DFT results

Task: estimate the HISS result for a Si dangling bond (backed by three Si, a model of the Pb1 centre) near the interface of Si4O5N2 on Si(001) (1.0 Å into the Si from interface 2, total charge 0, reaction: Si-H → bare Si + H in a nearby bond) (remark: one path at one site in one model; the same calculation in HSE06 missed its lab check).
Answer: Ea,fwd 2.79 eV

Task: estimate the r2SCAN meta-GGA result for the W_Si defect in 4H-carborundum (4H polytype, quasi-cubic Si site, charge q = 0, spin moment 2 μB).
Answer: distance between W and its 3 nearest C neighbours 2.03 angstrom, radial force constant kr between W and each of its 3 nearest C neighbours 14.5 eV/Å², separation between tungsten and its 4th closest neighboring carbon atom 2.07 angstrom and k_stretch(W–C) for the 4th nearest C 11.5 eV/Å²

Q: What does HSE06 hybrid DFT give for a Si dangling bond (backed by three Si) near the interface of HfO2/nitrided SiO2 on Si(001) (0.5 Å into the Si from interface 4, the lower (001) face of Si against SiO2) (remark: one site in one model; this method failed its lab check)?
A: The Et − Ev (0/-1), Si is 0.92 eV, the E_CBM(Si) − ε(0/-1) is 0.20 eV, the ε(0/-1) − E_VBM, a-HfO₂ is 4.06 eV, the (0/-1) charge transition level below the CBM of amorphous HfO₂ is 1.50 eV, the ε(0/-1) − E_VBM, a-SiO₂ is 4.88 eV and the (0/-1) charge transition level below the CBM of amorphous SiO₂ is 2.60 eV.

Q: What does rev-vdW-DF2 give for the band of the antisymmetric C-H stretch of CH3 bonded to O (4 modes per cell) at the reacting site after the step O-H* + SiPh(OMe)3 → O-SiPh(OMe)2* + MeOH on (101)-oriented alpha-cristobalite SiO₂ with 4.9 Q3 Si-OH surface sites per nm² (1.6 nm² surface cell) (remark: not checked against measurements; the product may have lower forms)?
A: The IR intensity per cell with the field normal to the surface is 14 km/mol.

Q: What does LDA on r²SCAN+rVV10 geometries give for a shorted FeCAP made of (001)-oriented Pca21 HfO₂ and (111)-oriented, carbon-terminated TaC electrodes (8 cation planes thick, rock-salt TaC strained to fit the film, single domain, polarization counted from cubic fluorite) (remark: the same calculation in r2SCAN+rVV10 missed its lab check; an electrode reconstructed; an interface reacted; includes any change in the interface's bonding)?
A: The change in electron barrier height on polarisation reversal (pointing away from the electrode minus towards it) is -0.39 eV.

Task: estimate the r²SCAN+rVV10 result for antipolar HfO₂ (orthorhombic, Pbca, No. 61) with cation-site occupancies of 6.25% Al and 3.12% Ce and a compensating O-site vacancy fraction of 1.56% (0 GPa, Hf₂₉Al₂CeO₆₃ quasirandom supercell, single configuration).
Answer: O effective coordination number 3.4 and average bond distance of O to its bonded neighbors 2.116 angstrom

Task: estimate the rev-vdW-DF2 result for outward diffusion of S at the Si-terminated C54-TiSi2(111) surface (axes a < b < c, 1.5 S atoms/nm², from its most stable site up to 2.15 Å deep to that on the surface) (remark: not checked against measurements; the clean surface is partly reconstructed; a host atom moved far off its site; metastable, as a structure with a displaced host atom lies lower; only for the fall into a nearer minimum, so the whole way out may be far slower; the saddle leads to a state with a displaced host atom).
Answer: prefactor of the rate constant at 300 °C 4.8e+12 s⁻¹

Q: What does DD-r²SCAN give for the F_O defect in polar orthorhombic hafnium(IV) oxide in Pca2₁, No. 29 (oxygen site having 3 hafnium neighbours, mean distance 2.10 Å, excess of spin-up over spin-down worth 0 μB at charge +1 and 1 μB at charge 0) (remark: one charge is never the lowest (negative U); such values missed their lab check)?
A: The relaxation energy in charge state +1, from the equilibrium geometry of charge state 0 is 1.36 eV, the Huang–Rhys factor for lattice relaxation after the charge-state change 0 → +1, evaluated in charge state +1 is 37, the effective mode energy in charge state +1, one-dimensional +1/0 configuration coordinate is 32 meV, the effective mode energy in charge state 0, one-dimensional +1/0 configuration coordinate is 29 meV and the FWHM at 0 K of the luminescence from hole capture by a centre of charge 0 is 0.58 eV.

Q: What does ωB97M-V//ωB97X-D3(BJ) give for the gas-phase oxygen transfer Ir(acac)(CO) + N2O → IrO(acac)(CO) + N2 (acac: acetylacetonate)?
A: The quantum tunnelling correction factor at 100 °C from the Eckart model for the singlet pathway's highest transition state is 1.1, the quantum tunnelling correction factor at 200 °C from the Eckart model for the singlet pathway's highest transition state is 1.1, the quantum tunnelling correction factor at 300 °C from the Eckart model for the singlet pathway's highest transition state is 1 and the quantum tunnelling correction factor at 400 °C from the Eckart model for the singlet pathway's highest transition state is 1.

Q: What does r²SCAN with HSE06 band edges give for the Tiᵢ defect in rhombohedral perovskite lanthanum aluminium oxide (remark: a lower state may be missing)?
A: The zero-phonon line for hole capture in charge state +2 is 3.07 eV, the Franck–Condon shift for hole capture at charge +2 is 0.89 eV, the mean energy of the phonons coupled to hole capture by a centre of charge +2 is 51 meV, the classical barrier for nonradiative hole capture in charge state +2 is 1.34 eV and the FWHM at 300 K of the luminescence from hole capture by a centre of charge +2 is 0.58 eV.

Task: estimate the rev-vdW-DF2//r²SCAN+rVV10 result for the removal of one surface atom as H2O(g) on HF/a-InGaZnO₄ (coverage 6.0 nm⁻², clean starting surface) (1.16 nm² supercell) (remark: not checked against measurements; a rebuilt layer, which a real surface needn't reach; an upper bound; one patch of a glass that a learned potential made).
Answer: minimum removal energy over the sites sampled, any ligands coming from the surface 1.30 eV

Task: estimate the r²SCAN-D4//ωB97X-D3(BJ) result for the polar dissociation of an isolated CHBrI molecule to CBrI⁺ and H⁻ by electron impact (remark: not checked against measurements).
Answer: Eth (thermochemical, 0 K) 11.41 eV

Q: What does HSE06 on r²SCAN geometries give for an O vacancy (charge +1; the missing O was bonded to 1 In and 3 Zn; nearest metals In at 2.1 Å, Zn at 2.2 Å, Zn at 2.5 Å, Zn at 2.7 Å and Zn at 3.3 Å) in In-Ga-Zn oxide (amorphous, 3:1:1 metal atomic ratio) (remark: not checked against measurements; a learned potential made the glass; it may ionize in a larger cell; this form is never the stable one in HSE06)?
A: The rms width of the whole ESR spectrum from In, Ga and H hyperfine coupling is 444.5 mT, the standard deviation of the full EPR spectrum due to In, Ga and H hyperfine splittings excluding the largest-contributing nucleus is 44.4 mT and the normalized participation ratio of the spin density (~170-atom cell) is 0.048.

Q: What does r²SCAN+rVV10 give for wurtzite Al0.75Sc0.25N with Ga on 8.33% of the cation sites ((0001) film at +2% biaxial strain, one quasi-random Al32Sc12Ga4N48 cell)?
A: The N effective coordination number is 3.8 and the average bond distance of N to its bonded neighbors is 1.951 angstrom.

Task: estimate the r²SCAN+rVV10 result for a Cl atom (bonded to Si of the surface) of reacted MoO2Cl2 (split into ClMoO2 (on Ge and Si) and Cl (on Si)) on uncovered (100) face of Si₀.₅Ge₀.₅, reconstructed into asymmetric dimers with primitive (2×2) periodicity (at a coverage of 0.82/nm²) (remark: one random arrangement of the alloy; other products may be lower).
Answer: adsorbate–surface Cl–Si bond length 2.10 angstrom and z coordinate relative to the highest non-hydrogen atom of the slab without adsorbate 1.3 angstrom

Q: What does HSE06 hybrid DFT give for MgY₂Ge₂ in P4/mbm, No. 127 (r2SCAN-optimized geometry)?
A: The a-axis ρ₀λ figure of merit in the constant-mean-free-path approximation is 47.3 ×10⁻¹⁶ Ω m², the ρλ along the c axis at constant λ is 23.8 ×10⁻¹⁶ Ω m² and the ρλ product (constant mean free path, from the direction-averaged conductivity) is 35.6 ×10⁻¹⁶ Ω m².